OH-terminated α-Al2O3(0001) with 15.3 bridging OH nm⁻², band of the bend of OH bonded to two Al (the 3rd highest in wavenumber of 3 such; one mode per cell) at the reacting site before the step O-H* + MoOCl4 → O-MoOCl3* + HCl, 1.4 nm² cell
functional: GGA-PBEsol
remark: such values missed their lab check in r2SCAN+rVV10; less sure, as it couples to atoms that were held
harm. freq.: 729 cm-1

α-cristobalite SiO2(101) with 4.9 single silanols per nm², band of the Si-O stretch of OH bonded to Si (mixed with the bend of OH bonded to Si; motion of the slab's own bonds; 4 modes per cell) at the reacting site before the step O-H* + Si(nPr)(OMe)3 → O-Si(nPr)(OMe)2* + MeOH, 1.6 nm² cell
functional: r²SCAN+rVV10
remark: such values missed their lab check in r2SCAN+rVV10
ω_harm (intensity-weighted mean): 911 cm-1

hydroxylated monoclinic HfO2(-111) with terminal and bridging OH densities of 2.3 and 2.3 nm⁻² respectively, band of the Hf-O stretch of OH bonded to Hf (one mode per cell) at the reacting site after the step O-H* + HfI4 → O-HfI3* + HI, 1.3 nm² cell
functional: GGA-PBEsol
remark: such values missed their lab check in r2SCAN+rVV10; the product may have lower forms
harm. freq.: 565 cm-1

otherwise H-covered Si(110), band of the Si-H stretch of SiH bonded to Si (one mode per cell) at the reacting site after the step SiH2CH3* → SiH* + CH4(g) (at two bonded surface atoms (Si-SiH2CH3 and Si-H)), 1.3 nm² cell
functional: rev-vdW-DF2
remark: the product may have lower forms
harm. freq.: 1939 cm-1

gaseous AsOF2⁺, singlet, cation of: difluorooxoarsenic
functional: ωB97X-D3(BJ)
harmonic wavenumber of normal mode 1 of 6 in order of increasing frequency: 223 cm-1
harmonic wavenumber of normal mode 2 of 6 in order of increasing frequency: 255 cm-1
harmonic wavenumber of normal mode 3 of 6 in order of increasing frequency: 291 cm-1
harmonic wavenumber of normal mode 4 of 6 in order of increasing frequency: 830 cm-1
harmonic wavenumber of normal mode 5 of 6 in order of increasing frequency: 878 cm-1
harmonic wavenumber of normal mode 6 of 6 in order of increasing frequency: 1128 cm-1

bare AlN(10-10), band of the umbrella of CH3 bonded to Al and Si (mixed with the umbrella of CH3 bonded to Si; one mode per cell) at the reacting site after the step SiMe3(NMe2) → SiMe3* + NMe2*, 0.9 nm² cell
functional: r²SCAN+rVV10
remark: the product may have lower forms
harm. freq.: 1280 cm-1

Ge(100)-(2×1) surface made up of H–Ge–Ge–OH dimers with all OH groups on one side of the row, band of the antisymmetric Hf-N stretch of N bonded to two C and Hf (mixed with the rock of CH3 bonded to N; one mode per cell) at the reacting site after the step O-H* + Hf(NMe2)4 → O-Hf(NMe2)3* + HNMe2, 1.3 nm² cell
functional: rev-vdW-DF2
remark: the product may have lower forms
harm. freq.: 529 cm-1

β-Si3N4(0001) covered with NH2 (6.0 nm⁻²) and NH (6.0 nm⁻²), band of the rock of CH3 bonded to N (mixed with the antisymmetric N-C stretch of CH3 bonded to N; the 2nd highest in wavenumber of 4 such; 3 modes per cell) at the reacting site after the step N-H* + HfCp(NMe2)3 → N-Hf(C5H5)(NMe2)2* + HNMe2, 1.5 nm² cell
functional: rev-vdW-DF2
remark: such values missed their lab check in r2SCAN+rVV10; the product may have lower forms
ω_harm (intensity-weighted mean): 1120 cm-1